First-principles data

Crystal  Case  Method  Remark  0 K thermochemical threshold energy [eV]
the gas-phase dissociative ionization e⁻ + SnMe3(SiMe3) → SnMe3 + SiMe3⁺ + 2 e⁻  -  r²SCAN-D4//ωB97X-D3(BJ)  not checked against measurements  8.99
the gas-phase ion-pair formation e⁻ + SbH2(NMe2) → SbH(NMe2)⁺ + H⁻ + e⁻  -  r²SCAN-D4//ωB97X-D3(BJ)  not checked against measurements  8.64
gas-phase dissociative electron attachment e⁻ + WO(OMe) → WO⁻ + OCH3  -  CCSD(T)//ωB97X-D3(BJ)  not checked against measurements  3.39
the gas-phase dissociative electron attachment e⁻ + AlCl3(NH3) → AlCl2(NH3) + Cl⁻  -  CCSD(T)//ωB97X-D3(BJ)  not checked against measurements  1.84
gas-phase dissociative electron attachment e⁻ + NbO(OMe)2 → Nb(OMe)2 + O⁻  -  PBE0-D3(BJ)//ωB97X-D3(BJ)  not checked against measurements  5.60
ionizing electron–CF3CH2CH3 collision yielding a rearranged CF3CH2 cation, neutral CH3 and 2 free electrons in the gas phase  parent molecule: 1,1,1-trifluoropropane  PBE0-D3(BJ)//ωB97X-D3(BJ)  -  12.82
gas-phase dissociative ionization e⁻ + ZnEt(NH2) → ZnEt + NH2⁺ + 2 e⁻  -  B2GP-PLYP-D3(BJ)//ωB97X-D3(BJ)  not checked against measurements  14.61
the gas-phase dissociative electron attachment e⁻ + Ti(C5Me5)(OMe)3 → Ti(C5Me5)(OMe)2⁻ + OCH3  -  r²SCAN-D4//ωB97X-D3(BJ)  not checked against measurements; a ground state's spin is unsure  3.77
the gas-phase dissociative ionization e⁻ + [InCl3]2 → InCl3⁺ + InCl3 + 2 e⁻  -  ωB97M-V//ωB97X-D3(BJ)  not checked against measurements  12.32
electron-impact ion-pair formation from gas-phase TaF2(NH2) yielding TaF2⁺ and NH2⁻  -  PBE0-D3(BJ)//ωB97X-D3(BJ)  not checked against measurements  11.88
gas-phase dissociative electron attachment e⁻ + FeCpH(CO)2 → FeCp(CO)2 + H⁻  -  B2GP-PLYP-D3(BJ)//ωB97X-D3(BJ)  not checked against measurements; spin-contaminated  2.54
electron-induced loss of a singly charged iodine cation from gas-phase MoI5 leaving neutral MoI4 and 2 free electrons  -  B2GP-PLYP-D3(BJ)//ωB97X-D3(BJ)  not checked against measurements; includes a large, rough spin-orbit shift  11.42
gas-phase dissociative ionization e⁻ + TiF4(NMe3) → TiF3(NMe3)⁺ + F + 2 e⁻  -  PBE0-D3(BJ)//ωB97X-D3(BJ)  not checked against measurements  11.89
electron-induced loss of a singly charged chlorine cation from gas-phase AgCl(NH3) leaving neutral Ag(NH3) and 2 free electrons  -  ωB97M-V//ωB97X-D3(BJ)  not checked against measurements  17.27
gas-phase dissociative ionization e⁻ + ZnEt(NMe2) → ZnEt + NMe2⁺ + 2 e⁻  -  PBE0-D3(BJ)//ωB97X-D3(BJ)  not checked against measurements; a ground state's spin is unsure; the ion is taken intact, though it has a lower isomer  11.43
the gas-phase dissociative electron attachment e⁻ + CMe → C + CH3⁻  -  B2GP-PLYP-D3(BJ)//ωB97X-D3(BJ)  not checked against measurements  3.65
the gas-phase ion-pair formation e⁻ + MeOCH2CH2OMe → CH3OCH2CH2OCH2⁺ (rearranged) + H⁻ + e⁻  parent molecule: 1,2-dimethoxyethane  CCSD(T)//ωB97X-D3(BJ)  not checked against measurements  9.52
gas-phase ion-pair formation e⁻ + FeCpEt(CO) → FeCpEt⁻ + CO⁺ + e⁻  -  ωB97M-V//ωB97X-D3(BJ)  not checked against measurements; the double hybrid and the other functionals disagree; a ground state's spin is unsure  14.14
gas-phase dissociative ionization e⁻ + ZrCl3(dmp) → ZrCl3 + dmp⁺ (rearranged) + 2 e⁻  dmp: 3-dimethylaminopropyl  B2GP-PLYP-D3(BJ)//ωB97X-D3(BJ)  not checked against measurements  8.81
F⁻ production by DEA to gas-phase RuF2(CO) with RuF(CO) as the neutral fragment  -  ωB97M-V//ωB97X-D3(BJ)  not checked against measurements  0.95
the gas-phase dissociative ionization e⁻ + InMe2(NHtBu) → InMe2⁺ + NHtBu + 2 e⁻  -  ωB97M-V//ωB97X-D3(BJ)  not checked against measurements  8.85
polar dissociation of an isolated MoSF2 molecule to MoF2⁺ and S⁻ by electron impact  -  r²SCAN-D4//ωB97X-D3(BJ)  not checked against measurements  11.61
gas-phase dissociative electron attachment e⁻ + Sn(OH)(Me-amd) → Sn(Me-amd) + OH⁻  Me-amd: N,N'-dimethylacetamidinato  B2GP-PLYP-D3(BJ)//ωB97X-D3(BJ)  not checked against measurements  2.17
gas-phase dissociative electron attachment e⁻ + Cu(NMe2)2 → Cu(NMe2) + NMe2⁻  -  PBE0-D3(BJ)//ωB97X-D3(BJ)  not checked against measurements  2.26